Computed values

Compound; System; Functional; Remark; Mean O K-edge XAS centroid shift over 27 sites, relative to the same atom in the defect-free structure [eV]; Lowest value over 27 sites of the oxygen K-edge X-ray absorption centroid shift, referenced to the same atom without the defect [eV]; O K-edge XANES centroid shift vs. the same atom without the defect (max of 27 sites) [eV]; Spread (1 s.d.) of the shift in the centre of gravity of the O K-edge absorption among 27 sites [eV]; First-moment (centroid) shift ΔE of the O K-edge absorption versus the same atom in the defect-free host, mean for the 3 sites coordinated to 2 In and 2 Zn [eV]; First-moment (centroid) shift ΔE of the O K-edge absorption versus the same atom in the defect-free host, mean for the 4 sites coordinated to 3 In and 1 Zn [eV]
amorphous indium zinc oxide with an atomic In:Zn ratio of 1:3; O atom (of those within 4 Å) whose 1s level changes most at an O vacancy (charge 0); r2SCAN with half a core hole; "such values missed their lab check; a learned potential made the glass; most sites may ionize in a larger cell; some sites aren't minima in HSE06; some sites include a lasting rearrangement of the glass"; -0.13; -0.63; 0.13; 0.17; -0.26; -0.12